[harmonic transition-state theory on r2SCAN+rVV10//rev-vdW-DF2] the reaction chd* → cyclo[CH2CHCHCHCHCH]* + H* on Ru(0001) precovered with 9.8 O per nm², 1.02 nm² cell, chd: 1,3-cyclohexadiene (remark: the same calculation in rev-vdW-DF2 missed its lab check on clean surfaces' barriers; an adsorbed state may be short-lived): lg(k_rev/s⁻¹) at 300 °C, site-normalised, unit coverages = 7.6
[harmonic transition-state theory on RPBE//rev-vdW-DF2] the reaction HCOOH* → HCO* + OH* on Mo(110) precovered with 2.7 CH2CHCH2 per nm², 1.12 nm² cell (remark: may be too fast, as any rise to the separated fragments isn't counted): lg(k_rev/s⁻¹) at 300 °C, site-normalised, unit coverages = -3.0
[harmonic transition-state theory on rev-vdW-DF2] (CH3)3CN* → CH3C(CH2)(CH3)N* + H* on the Si-terminated tetragonal MoSi2(112) surface (remark: this method missed its lab check on barriers; the surface itself rearranges): lg(k_rev/s⁻¹) at 300 °C, site-normalised, unit coverages = -5.7
[harmonic transition-state theory on RPBE//rev-vdW-DF2] reaction Cu(dmap)2* → Cu(CH3N(CH3)CH2C(CH3)O)(dmap)* + H* on Al-terminated θ-CuAl2(001), dmap: 1-dimethylamino-2-propoxide (remark: a bond is so stretched that an adsorbate may be little more than its pieces; the barrier may be too low, as DFT didn't follow the whole path): lg(k_rev/s⁻¹) at 300 °C, site-normalised, unit coverages = 5.9